Computed values

r²SCAN+rVV10 gives orthorhombic Pm₂InTe (Cmcm, No. 63) an enthalpy of formation of -1.20 eV/atom.
r²SCANh predicts that monoclinic BiCu₈Ga₇O₁₆ (C2/m, No. 12) has a theoretical fundamental gap including spin–orbit effects of 2.44 eV, a D_calc of 6.60 g/cm3 and an energy above the convex hull of competing phases of 66 meV atom⁻¹.